Calculated properties

Within r²SCAN+rVV10, tetragonal MgTl4Br6 (#128) is found to have a V_zz(Tl) of -4.82 ×10²¹ V/m², a quadrupole asymmetry parameter for thallium of 0.94, a V_zz(Mg) of -1.04 ×10²¹ V/m², a quadrupole asymmetry parameter for magnesium of 0.00, a magnitude of e²qQ/h at the Mg site of 4.99 MHz and a highest NQR transition frequency for Mg of 1.50 MHz. orthorhombic RhPbRbF6 (#74) was studied in DFT (r2SCAN), where its V_zz(Rh) equals 11.1 ×10²¹ V/m² and its quadrupole asymmetry parameter for rhodium equals 0.17. Within DFT (r2SCAN), tetragonal InY2SrO (#123) is found to have a V_zz(Sr) of -1.43 ×10²¹ V/m², a quadrupole asymmetry parameter for strontium of 0.00, a magnitude of e²qQ/h at the Sr site of 10.5 MHz, a highest NQR transition frequency for Sr of 1.75 MHz, a V_zz(Y) of -5.24 ×10²¹ V/m² and a quadrupole asymmetry parameter for yttrium of 0.96. monoclinic AlTeO3F (#14) was studied in DFT (r2SCAN), where its V_zz(F) equals 6.20 ×10²¹ V/m² and its quadrupole asymmetry parameter for fluorine equals 0.75. monoclinic TiCrY2O6 (#14) was studied in r²SCAN+U, where its V_zz(Y) equals -7.23 ×10²¹ V/m², its quadrupole asymmetry parameter for yttrium equals 0.30, its V_zz(Cr) equals 1.14 ×10²¹ V/m², its quadrupole asymmetry parameter for chromium equals 0.67, its magnitude of e²qQ/h at the Cr site equals 4.15 MHz and its highest NQR transition frequency for Cr equals 2.22 MHz. Within DFT (r2SCAN), triclinic AuNbTa3 (#2) is found to have a V_zz(Nb) of 6.17 ×10²¹ V/m², a quadrupole asymmetry parameter for niobium of 0.80, a magnitude of e²qQ/h at the Nb site of 47.7 MHz and a highest NQR transition frequency for Nb of 7.52 MHz. SrAl2O(BO3)2 (R-3c) was studied in DFT (r2SCAN), where its V_zz(Sr) equals -4.30 ×10²¹ V/m², its quadrupole asymmetry parameter for strontium equals 0.00, its magnitude of e²qQ/h at the Sr site equals 31.7 MHz, its highest NQR transition frequency for Sr equals 5.28 MHz, its V_zz(Al) equals -3.00 ×10²¹ V/m² and its quadrupole asymmetry parameter for aluminum equals 0.00. Within r²SCAN+U, trigonal FeGeSbO6 (#163) is found to have a V_zz(Fe) of -0.64 ×10²¹ V/m², a quadrupole asymmetry parameter for iron of 0.00, a V_zz(Ge) of 1.93 ×10²¹ V/m², a quadrupole asymmetry parameter for germanium of 0.00, a magnitude of e²qQ/h at the Ge site of 9.13 MHz and a highest NQR transition frequency for Ge of 1.52 MHz. monoclinic CrCuNaSe3 (#11) was studied in DFT (r2SCAN), where its V_zz(Na) equals 0.29 ×10²¹ V/m², its quadrupole asymmetry parameter for sodium equals 0.38, its magnitude of e²qQ/h at the Na site equals 0.730 MHz, its highest NQR transition frequency for Na equals 0.374 MHz, its V_zz(Cu) equals 3.45 ×10²¹ V/m² and its quadrupole asymmetry parameter for copper equals 0.76. orthorhombic AlCdCsF6 (#74) was studied in DFT (r2SCAN), where its V_zz(Al) equals 1.48 ×10²¹ V/m², its quadrupole asymmetry parameter for aluminum equals 0.05, its magnitude of e²qQ/h at the Al site equals 5.24 MHz and its highest NQR transition frequency for Al equals 1.57 MHz. C32H22O2 (P-1) was studied in r²SCAN+rVV10, where its V_zz(O) equals -17.8 ×10²¹ V/m², its quadrupole asymmetry parameter for oxygen equals 0.36, its magnitude of e²qQ/h at the O site equals 11.0 MHz and its highest NQR transition frequency for O equals 3.23 MHz. Within r²SCAN+rVV10, monoclinic V4CTe5 (#12) is found to have a V_zz(C) of -1.80 ×10²¹ V/m² and a quadrupole asymmetry parameter for carbon of 0.20. hexagonal Nb3PTe3 (#176) was studied in DFT (r2SCAN), where its V_zz(Te) equals -15.4 ×10²¹ V/m² and its quadrupole asymmetry parameter for tellurium equals 0.17. Within DFT (r2SCAN), tetragonal Cu2PtLa5 (#140) is found to have a V_zz(Cu) of 5.41 ×10²¹ V/m², a quadrupole asymmetry parameter for copper of 0.40, a magnitude of e²qQ/h at the Cu site of 28.8 MHz and a highest NQR transition frequency for Cu of 14.8 MHz. Within r²SCAN+rVV10, tetragonal RaCs2Br4 (#122) is found to have a V_zz(Cs) of -2.72 ×10²¹ V/m², a quadrupole asymmetry parameter for cesium of 0.88, a magnitude of e²qQ/h at the Cs site of 0.226 MHz, a highest NQR transition frequency for Cs of 0.044 MHz, a V_zz(Ra) of 9.86 ×10²¹ V/m² and a quadrupole asymmetry parameter for radium of 0.00. Within r²SCAN+rVV10, rhombohedral Cu3K2RbSb2 (#166) is found to have a V_zz(Rb) of -1.41 ×10²¹ V/m², a quadrupole asymmetry parameter for rubidium of 0.00, a magnitude of e²qQ/h at the Rb site of 4.55 MHz, a highest NQR transition frequency for Rb of 2.28 MHz, a V_zz(K) of 1.73 ×10²¹ V/m² and a quadrupole asymmetry parameter for potassium of 0.00.